DFT results

| Compound | Symmetry | System | Theory | Remark | Result |
|---|---|---|---|---|---|
| Pt-Ag-Bi compound PtAgBi2 | P-3m1 | (10-10) slab, film 11.5 angstroms in thickness | DFT-LDA | - | density of states within about 0.2 eV of the Fermi energy 0.429 states/eV per atom |
| calcium silver zinc phosphide (Ca3Ag2Zn2P4) | P-3m1 | neutral Ag antisite on the P site (3-fold site), simulation box of 33 atoms | TASK | - | density of states within about 0.4 eV of the Fermi energy 0.207 states/eV per atom |
| β-Y2Si2O7 | - | Ag at the Y position, with 25% silver | r2SCAN+D3(BJ)-ATM | - | net spin magnetic moment per cell 2 μ_B; maximum local spin moment 0.796 μ_B |
| Sc-Mo-Fe compound ScMo3Fe8 | P3m1 | Ti at the Mo position (next to 12 Fe and 4 Mo), 1 in every 9 substituted | r²SCAN | doubtful | a-axis lattice constant 4.847 Å; length of lattice vector c 7.890 Å; ⟨d_NN⟩ (dopant site, 16-fold coordination) 2.861 Å; relative change in mean atomic volume 0.207 % |
| In2Se2S3 | C2/m | - | r2SCAN+D3(BJ) | - | density ρ 4.569 g cm⁻³; ⟨d_NN⟩ 2.520 Å; a-axis lattice constant 12.38 Å; unit-cell edge length b 3.790 Å; length of lattice vector c 9.002 Å; angle between the a and c axes of the conventional cell 123.7 deg |
| Ru-Pt-Ni-Al compound RuPtNi2Al4 | P4mm | (110) slab, film 6.4 angstroms in thickness | r2SCAN+rVV10 | - | surface energy 1.96 J m⁻² |
| Ca6SeTe5 | C2/m | Bi at the Te position (site 1 of 3), 1 in every 20 substituted | GGA-PBEsol | - | ΔE_sub 2.66 eV |
| W-Co-Ni compound WCoNi2 | I4/mmm | (100) slab, film 3.5 angstroms in thickness | vdW-DF2 | - | density of states within about 0.2 eV of the Fermi energy 1.383 states/eV per atom |